DFT results

Q: What does GGA-PBEsol give for a neutral Fe-on-P antisite in schreibersite (triiron phosphide) (simulation box of 32 atoms)?
A: The mean outward shift of the defect site's first shell of neighbours is 0.004 Å and the largest shift of a host atom is 0.055 Å.

Task: estimate the EAM (force field) result for PtCu5 in #12.
Answer: volume 11.7 Å³/atom

Q: What does PET-OMAD-S (machine-learned potential) give for the (001) surface of CsI3 in Pnma (10.1 Å film)?
A: The surface energy is 0.08 J/m2.

Q: What does SevenNet-l3i5+D3(BJ) (machine-learned potential) give for InGa2AlSb4 in Cm?
A: The shear modulus (Hill average) is 15.86 GPa, the Young's modulus (Hill average) is 42.42 GPa, the highest zone-centre vibration of the computed cell is 290.3 cm⁻¹, the energy of mixing from Ga3AlSb4 and In3AlSb4 in the Cm structure is 3.075 meV/atom, the Poisson's ratio (Hill average) is 0.337 and the Vickers hardness (empirical estimate) is 2.395 GPa.

Q: What does r²SCAN give for LuZrPt3Au in Cm (remark: doubtful: it includes the strain energy of another functional's geometry)?
A: The energy of mixing from LuZrAu4 and LuZrPt4 in the C2/m structure is -58.67 meV/atom.

Task: estimate the HSE06@PBE result for the (010) surface of Cd2SnO4 in Pbam (10.0 Å film).
Answer: theoretical smallest direct gap 2.021 eV

Task: estimate the GGA-PBE result for the (010) surface of HfSnO4 in #30 (d_slab = 4.9 Å).
Answer: electron affinity 5.38 eV

Task: estimate the HSE06@PBE result for Na2CaOF2 in #123.
Answer: theoretical widest gap near the Fermi level 3.769 eV and theoretical gap between filled and empty levels 3.769 eV

Task: estimate the GGA-PBEsol result for the (11-20) surface of LiNbS3 in R-3 (9.2 Å film).
Answer: ionization potential 6.29 eV

Q: What does LAK give for WGeSi in #107 (remark: doubtful: it includes the strain energy of another functional's geometry)?
A: The formation energy is 0.05 eV/atom.

Q: What does GGA-PBEsol give for Ti2TaNbRu4 in P4/mmm?
A: The lattice constant a is 4.375 Å and the lattice constant c is 6.196 Å.

Task: estimate the r²SCAN result for the (010) surface of orthorhombic tungsten diphosphide (d_slab = 22.3 Å).
Answer: work function 4.94 eV